Task: estimate the DFT-r2SCAN result for SrRhIrGa₂ in #119.
Answer: intraband plasma frequency 2.31 eV, RMS Fermi velocity 4.55 ×10⁵ m/s, ρλ 46.1 ×10⁻¹⁶ Ω m², minimum plasma frequency 2.02 eV, maximum plasma frequency 2.44 eV and electrical resistivity times electron mean free path (ρ·λ) for transport along the best axis 42.7 ×10⁻¹⁶ Ω m²

Task: estimate the DFT-r2SCAN result for Li₁₀AuN₃ in #187.
Answer: mean atomic volume 13 Å^3/atom

Task: estimate the r²SCAN shifted to the HSE06 gap result for NiAsF in P2<sub>1</sub>.
Answer: static refractive index n(0) 4.24, electronic contribution to the dielectric constant 18.0, real part of the complex refractive index at 589 nm 4.66, long-wavelength birefringence 1.809, Δn(589 nm) 2.588 and energy at which direct absorption first reaches 1 per micrometre 1.09 eV

Task: estimate the DFT-r2SCAN result for YbPdCu4 in F-43m.
Answer: Re ε<sub>r</sub> at 633 nm wavelength -6.7 and imaginary part of the dielectric function at 633 nm 14